DFT results

Q: What does r2SCAN+U+rVV10 give for CsTi2Cl7 (P21/m)?
A: The mean electron effective mass is 20.00 m_e.

Task: estimate the r²SCAN result for Ca3Hf3WN8 (R-3m).
Answer: mean electron effective mass 0.39 m_e

Q: What does r2SCAN+U+rVV10 give for CaInVCl6 (P312, #149)?
A: The mean electron effective mass is 18.00 m_e.

Q: What does r2SCAN+U give for Ni3Mo2O8(SeO3) (P-1)?
A: The mean electron effective mass is 9.70 m_e.